Ga₂Te₃ (gallium(III) telluride) (Cc), (010) face, film thickness 19.3 Å by PET-MAD-S 1.6 (machine-learned potential) -> surface energy 0.3 J m-2
Si₂TaTi (P-6m2) by PET-OMAD-S (machine-learned potential) -> formation enthalpy -0.5 eV atom⁻¹
N₂NbTa (P-6m2), (11-20) face, film thickness 4.5 Å by DFT (PBEsol) (remark: doubtful: it includes the strain energy of another functional's geometry) -> surface energy 2.9 J m-2
C49 TiSi2 (Cmcm), (100) surface, 3.5 Å film by DFT (PBE) -> average nearest-neighbour interatomic distance 2.438 Å, distance between the top and bottom atomic planes of the slab 2.874 Å, minimum interatomic distance 2.378 Å